Computed values

[MVS] In3 Yb1 [Pm3̄m], (111) facet, 10.5 Å film (remark: doubtful): density of states within about 0.2 eV of the Fermi level = 0.584 states/eV per atom
[rMS-RPBEl] Pt2 Sr1 Zr1 [P4/mmm], (110) facet, 12.0 Å film: work function = 2.7 eV
[GGA-PBEsol] Co1 S6 Ti3 [R3̄], (112̄0) facet, 11.5 Å film: density of states within about 0.2 eV of the Fermi level = 0.491 states/eV per atom
[SevenNet-0 (machine-learned potential)] Co1 Ga4 La1 Rh2 [R3̄m]: shear modulus (Hill average) = 28.50 GPa, Young's modulus (Hill average) = 78.64 GPa, elastic constant C11 = 178.8 GPa, elastic constant C12 = 113.7 GPa, elastic constant C13 = 74.91 GPa, elastic constant C33 = 127.0 GPa
[BEEF-vdW] BaAu4As2, (100) film, about 12 Å thick (on the ordered crystal's own axes), with Cu for the outermost Au: density of states within about 0.2 eV of the Fermi level = 0.378 states/eV per atom
[r²SCAN] Al1 Cu6 Ni1 [P4/mmm], Pt(Cu) defect (next to 2 Al, 8 Cu and 2 Ni), 1 in 24: density of states within about 0.4 eV of the Fermi level = 0.365 states/eV per atom
[mBEEF] TaMoO4 [I41md], (100) surface, 6.9 Å film: calculated band gap = 0.0 eV
[HSE] Ba1 Cs2 I4 [C2/m], neutral V(Ba) defect, 28-atom cell: calculated widest gap near the Fermi level = 2.398 eV, calculated gap between filled and empty levels = 1.861 eV
[HSE] Fe1 Pt5 Zn4 [P4/mmm], (110) facet, 4.0 Å film: magnetic moment = 0.4 μB per atom
[GGA-PBEsol] Mo1 Nb1 W1, (110) film, about 8 Å thick ({10-10} on the underlying hexagonal axes), with Ta for the outermost W: calculated band gap = 0.0 eV
[TM] ordered WSe₁.₅Te₀.₅ [P6̄m2], neutral Te(Se) defect (site 1 of 3), 36-atom cell, from the pure elements (remark: doubtful: it includes the strain energy of another functional's geometry): formation energy = 0.7 eV
[LDA] Zr2Ti3Ge4 [P21/c], (010) surface, 10.3 Å film (remark: doubtful: it includes the strain energy of another functional's geometry): surface energy = 2.4 J/m²
[HSE] Mg5 Rh6 Sn1 [Cmmm], (010) facet, 13.1 Å film: calculated band gap = 0.0 eV
[r2SCAN+D4+SOC] Cd3 Sb3 Tl2 [P1̄], Al(Cd) defect (3-fold site), 1 in 12 (remark: doubtful: it includes the strain energy of another functional's geometry): substitution energy = 0.5 eV
[SOGGA11] Ta2NbSi3C6 [P3m1], Ge substituting for C (site 6 of 6), 1 in 24: substitution energy = 2.8 eV
[HISS] Ca1 Ni1 Si3 [I4mm], neutral V(Si) defect (4-fold site), 25-atom cell: density of states within about 0.4 eV of the Fermi level = 0.233 states/eV per atom